Compound, System, Functional, Remark, Result
aluminum nitride (AlN), "(Hf_Al + Hf_Al) complex, charge -1, spin 1/2, about Cs symmetry, nucleus: Al with 4 N at 1.80 to 1.90 Å, 3.2 Å from the atom with the most spin, mean of 2 alike", r²SCAN on HSE06 geometries, -, e²qQ/h of ²⁷Al 3.98 MHz; net unpaired spin inside the atomic Voronoi polyhedron 0.004 electrons
F–Si(111) (one Si–F bond per top-layer atom), "surface F atom (bonded to Si, and to Zr of the adsorbate; level with the adsorbate-free surface's top heavy atom) beside reacted ZrCl4 (split into Cl3FZr (with F from the slab, on F) and Cl (on Si)), surface concentration Γ = 0.87 nm⁻²", HSE06 ΔSCF on r²SCAN+rVV10 geometries, "its lab check passed, but had no case like this; an idealized termination; other products may be lower", "F 1s core ionization energy (relative to the vacuum level of the surface with no adsorbate, calibrated using one experimental peak) 692.45 eV"
vapor-phase oxidative addition (OA) step NiCl₂ + SiH₂Cl₂ → Ni(SiH₂Cl)Cl₃, -, r²SCAN-D4 on a saddle from the learned potential OrbMol-v2, not checked against measurements; DFT didn't confirm this saddle, "triplet-path TS energy relative to the isolated reactants (electronic, no ZPE) 168.8 kJ mol⁻¹; transition-state electronic energy relative to the separated reactants (quintet path) 340.2 kJ/mol"
Pt(111) with adsorbed HCN, -, r²SCAN+rVV10//rev-vdW-DF2, the same calculation in rev-vdW-DF2 missed its lab check, energy of adsorption (negative = exothermic) -1.36 eV; formation energy w.r.t. CH₄(g) + NH₃(g) + H₂(g) 2.23 eV